Calculated properties

Task: estimate the r2SCAN meta-GGA result for Ca2Pd2Sn (C2/c).
Answer: ΔEf -0.82 eV/atom

Q: What does HSE06 hybrid DFT give for BaZr₂F₁₀ (#15)?
A: The theoretical band gap is 8.30 eV.

Q: What does r2SCAN meta-GGA give for Pd₄CdSi₂(111) surface (#136)?
A: The work function is 4.58 eV.

Task: estimate the r2SCAN meta-GGA result for sodalite-type Ca₄Al₆O₁₃(211) surface.
Answer: surface energy 1.46 J m⁻²

Q: What does HSE06 hybrid DFT give for MgGa2SiN4 (Pmn21)?
A: The theoretical band gap is 4.44 eV.

Task: estimate the HSE06 hybrid DFT result for Y2Mo3O12 (C2/c).
Answer: theoretical band gap 4.63 eV
Measurements on Y2Mo3O12 (phase not stated) find an optical gap of 4.1 eV (undoped, sol-gel sample, absorbs water, optical absorption).

Task: estimate the r²SCAN+rVV10 result for AgMg₂GaTe₄(102) surface (#121).
Answer: surface energy 0.45 J m⁻²

Q: What does r2SCAN meta-GGA give for YMgCu4 (F-43m)?
A: The ΔEf is -0.22 eV/atom.

Q: What does r2SCAN meta-GGA give for CaHf₂P₃ (#164)?
A: The mass density is 6.86 g/cm³, the energy above the convex hull of competing phases is -1 meV atom⁻¹, the cohesion energy is 5.61 eV/atom and the DOS at the Fermi level is 0.23 per eV per atom.

Task: estimate the r2SCAN meta-GGA result for ThRu3Si2 (P6/mmm).
Answer: compression modulus 207 GPa

Q: What does r2SCAN meta-GGA give for the (10-10) surface of HfTaAlC (P63mc)?
A: The work function is 4.03 eV.

Task: estimate the the study of a defect (r²SCAN, against HSE06's band edges) result for Co at an interstitial site in ZrMoO₅ (#15).
Answer: ΔHf of the defect at EF = E_VBM + Eg/2 in its most favorable growth limit -0.79 eV and ΔEf of the interstitial (EF at mid-gap, μ of the pure element) -1.85 eV

Task: estimate the a search for surface states (r²SCAN) result for ZnGa₂GeN₄ (#31) (face: (0 1 0)) (remark: may differ on a face or cut of like energy).
Answer: theoretical energy range of the band gap covered by surface states 0.46 eV, theoretical extent of occupied surface states into the band gap 0.29 eV and theoretical intrusion of empty surface bands into the bulk gap 0.17 eV

Q: What does r2SCAN meta-GGA give for Cu₂Au₃ (#139)?
A: The theoretical band gap is 0.00 eV.

Q: What does r²SCANh give for V₃MoO₆ (#146)?
A: The net magnetization is 0.00 μ_B/atom.

Q: What does r2SCAN meta-GGA give for Pd₅BiAs(112̄0) surface (#148)?
A: The work function is 4.59 eV.